Calculated properties

We ran r2SCAN+U on Nb2Mn4O9 (space group P-3c1, no. 165) and found that its calculated least direct gap is 2.57 eV.

When GaLaOSe2 (space group Pca2_1, no. 29) is calculated with r²SCAN, the calculated least direct gap is 2.07 eV.